Simulation summary

At the MS2 level, InAl5P3As3 [P3m1] shows a density of states within about 0.4 eV of the Fermi energy of 0.207 states/eV per atom.

According to r2SCAN, a lithium dopant on a magnesium site (LiMg) in MgPtAgGa [F-43m] (1 out of 8) has a density of states within about 0.4 eV of the Fermi energy of 0.301 states/eV per atom.

At the HSE06 level, a zirconium dopant on a hafnium site (ZrHf) in HfNb4C3 [P63/mmc] (25% Zr doping) shows a density of states within about 0.4 eV of the Fermi energy of 0.397 states/eV per atom.

At the LDA level, a copper dopant on a rhodium site (CuRh) in Mg3TiRh4 [P4/mmm] (1 out of 16) shows a density of states within about 0.4 eV of the Fermi energy of 0.358 states/eV per atom.